Formula & Symmetry & Case & Theory & Remark & Electron affinity χ [eV] \\
\hline
La2NiPtO6 & P21/c & (010) surface, 11.3 Å film & PBEsol & - & 4.88 \\
(010)-oriented BeHgS₂ surface & Pmn2₁ & 22.9 Å thick layer & LDA & - & 4.67 \\
(11-20)-oriented Cs₃GaF₆ surface & R-3 & 10.1 Å thick layer & LDA & doubtful: the cells may differ in a second way, such as a distortion that only some of them made, so their differences needn't come from the stated change & 2.04 \\
P₂S₃ (diphosphorus trisulfide) & Pmn2₁ & atomically thin sheet, thickness of 2 layers & rVV10 & - & 3.89 \\